Simulation summary

Compound  Symmetry  Case  Theory  Remark  Result
Sn$_2$GeSe$_3$  P3m1, no. 156  -  HSE  -  calculated smallest direct gap 0.414 eV
Hf$_5$C$_4$N  C2/m, no. 12  $\mathrm{Ti_{Hf}}$ defect (site 1 of 3), on 1 of 15 sublattice sites  r²SCAN  -  lattice constant a 5.637 Å; lattice constant b 16.27 Å; lattice constant c 3.253 Å; mean distance from the doped site to its 6 nearest neighbours 2.259 Å; change in volume per atom -1.146 %
Cu2HgSiS4  Pmn21  Pd substituting for Hg, 1 in 4  DD-PBE0  -  calculated widest gap near the Fermi level 0.831 eV; calculated gap between filled and empty levels 0.343 eV
Sc$_2$TiGa$_9$  P4/mmm, no. 123  $\mathrm{Al_{Ga}}$ defect (site 4 of 4), on 1 of 18 sublattice sites  vdW-DF2  -  density of states within about 0.4 eV of the Fermi level 0.414 states/eV per atom
GaSnBi  -  (110)-oriented slab, ca. 12 Å thick  HSE  doubtful  density of states within about 0.2 eV of the Fermi level 0.356 states/eV per atom
MgScCu2  P4/mmm  -  r²SCAN  -  density of states within about 0.4 eV of the Fermi level 0.493 states/eV per atom
ordered MgZn$_{1.5}$Cd$_{0.5}$Hf  Fmmm, no. 69  -  HSE  doubtful: it includes the strain energy of another functional's geometry  energy of mixing from MgHfZn2 and MgHfCd2 in the P4/mmm structure 22.66 meV/atom
Cu5Si  P-62m  (10-10) surface, 3.8 Å film  HSE  doubtful: it includes the strain energy of another functional's geometry  surface energy 1.40 J/m²
Ca$_2$CrSbO$_6$  P2$_1$/c, no. 14  -  r²SCAN  doubtful  hole mass (harmonic mean over directions) 2.415 m_e
(100) Rh$_2$O$_3$ surface  Pbcn, no. 60  10.8 Å thick film  GGA-PBEsol  -  electron affinity 4.35 eV
MoSi2-type Ti$_2$Pd  I4/mmm, no. 139  $\mathrm{Pt_{Pd}}$ defect, doped with 5.56% platinum  r²SCAN  -  density of states within about 0.4 eV of the Fermi level 0.689 states/eV per atom
Ir6NiGa5  Immm  -  r²SCAN  -  density of states within about 0.4 eV of the Fermi level 0.335 states/eV per atom; spin polarisation near the Fermi level -35.02 %; largest spin moment on one atom 1.015 μB